When ordered Mg₀.₂₅Zn₀.₇₅MoO₄ (C2, No. 5) is calculated with B3PW91, the calculated E_gap is 4.10 eV.
When C substituting for N in Zr4GaPN2 (P-6m2) (1 in 8) is calculated with r2SCAN, the density of states within about 0.4 eV of the Fermi energy is 0.270 states/eV per atom.
We ran rVV10 on Zr substituting for Te (6-fold site) in Te4O9 (R-3) (1 in 8) (remark: doubtful: the moment doesn't fit the electron count, so bands are partly filled on this k-mesh) and found that its calculated largest gap near EF is 1.995 eV and its calculated occupied-unoccupied gap is 0.000 eV.
We ran r2SCAN on Cu₃NiSe₄ (P4̄3m, No. 215) and found that its density of states within about 0.4 eV of the Fermi energy is 0.809 states/eV per atom, its VRH shear modulus G is 12.43 GPa, its Young's modulus E in the Hill approximation is 32.38 GPa, its c11 is 42.62 GPa, its c12 is 19.76 GPa and its c44 is 13.14 GPa.
When As substituting for C in Y2CS (P63/mmc) (1 in 8) is calculated with PET-MAD-S 1.6 (machine-learned potential), the ΔE_sub is -1.44 eV.
When a neutral Ag vacancy in BaAgGa6 (P4/mmm) (32-atom cell, from the pure elements) is calculated with PBEsol, the defect formation energy is 0.69 eV.
When the (110) facet of ordered LaIn₀.₅Ga₀.₅ (Fm3̄m, No. 225) (d_slab = 8.1 Å) is calculated with rev-vdW-DF2, the E_vac − EF is 3.54 eV.
When the (100) facet of CaRuRhC₂ (I4̄m2, No. 119) (d_slab = 7.4 Å) is calculated with rev-vdW-DF2, the E_vac − EF is 4.81 eV.
When tetragonal copper cadmium germanium selenide is calculated with HISS, the calculated occupied-unoccupied gap is 1.260 eV.
When the (100) facet of BaAg₂InSe₄ (I4̄2m, No. 121) (d_slab = 7.2 Å) is calculated with r2SCAN+D3(BJ)-ATM+SOC, the E_vac − EF is 5.89 eV.
When the (112̄0) facet of Ba₂AuP (R3̄m, No. 166) (d_slab = 4.6 Å) is calculated with HSEsol+SOC, the electron affinity is 1.94 eV.
When the (001) facet of Ti₂TaMo₆ (C2/m, No. 12) (d_slab = 8.2 Å) is calculated with MACE-MPA-0 (machine-learned potential), the surface formation energy is 3.00 J/m².
We ran r2SCAN+SOC on As(Si) (site 1 of 5) in Ge₈Si₅C₃ (Cm, No. 8) (site fraction 1/15) and found that its density of states within about 0.4 eV of the Fermi energy is 0.143 states/eV per atom.
We ran r2SCAN on CaPtP (P6̄m2, No. 187) and found that its density of states within about 0.4 eV of the Fermi energy is 0.389 states/eV per atom.
We ran r2SCAN on Ti(In)⁰ in Ti₂WIn (P4/mmm, No. 123) (32-atom cell, μi = μi(pure element)) and found that its defect formation energy is 1.23 eV.
When Ge(As) in Sr₂Ni₂As₂N (C2/m, No. 12) (site fraction 1/8) is calculated with PBEsol, the ΔE_sub is 0.48 eV.